* LiNi4O4F (space group P4/nmm), element: Li: r2SCAN+U average binding energy of the Li atoms 6.08 eV per atom, V_avg for 100% Li extraction 6.08 V, volume expansion on Li insertion, relative to the empty host 3.2 %, E_hull of the fully Li-depleted phase (that phase excluded from the hull) 240 meV per atom, average voltage for full Li extraction 6.08 V
* LiMgRhCl6 (space group P2/c, no. 13), element: Li: r2SCAN average binding energy of the Li atoms 4.73 eV per atom, V_avg for 100% Li extraction 4.73 V, volume expansion on Li insertion, relative to the empty host 6.7 %, E_hull of the fully Li-depleted phase (that phase excluded from the hull) 100 meV per atom, average voltage for full Li extraction 4.73 V
* LiCoPO4 (space group Pc), element: Li: r2SCAN+U average binding energy of the Li atoms 4.62 eV per atom, V_avg for 100% Li extraction 4.62 V, volume expansion on Li insertion, relative to the empty host -5.7 %, E_hull of the fully Li-depleted phase (that phase excluded from the hull) 59 meV per atom, average voltage for full Li extraction 4.62 V
* LiFe2F6 (space group P21, no. 4), element: Li: r2SCAN+U average binding energy of the Li atoms 4.21 eV per atom, V_avg for 100% Li extraction 4.21 V, volume expansion on Li insertion, relative to the empty host 0.5 %, E_hull of the fully Li-depleted phase (that phase excluded from the hull) 98 meV per atom, energy above the convex hull with all lithium removed 98 meV per atom
* LiNiO2 (space group C2/m), element: Li: r2SCAN+U average binding energy of the Li atoms 3.95 eV per atom, V_avg for 100% Li extraction 3.95 V, volume expansion on Li insertion, relative to the empty host 8.6 %, E_hull of the fully Li-depleted phase (that phase excluded from the hull) 133 meV per atom, average voltage for full Li extraction 3.95 V
* Li2MnF4 (space group C2/m, no. 12), element: Li: PBE+U average binding energy of the Li atoms 4.88 eV per atom, V_avg for 100% Li extraction 4.88 V, volume expansion on Li insertion, relative to the empty host 15.3 %
* Li5Al3V2O10 (space group C2/m, no. 12), element: Li: r2SCAN+U average binding energy of the Li atoms 3.58 eV per atom, V_avg for 100% Li extraction 3.58 V, volume expansion on Li insertion, relative to the empty host 6.5 %, E_hull of the fully Li-depleted phase (that phase excluded from the hull) 264 meV per atom